At the r²SCAN level, BaBi2Al2O7 in R32 (+0.75% biaxial strain in the (0001) plane) (remark: without LO-TO splitting) shows a top zone-centre optical mode of 943 cm-1.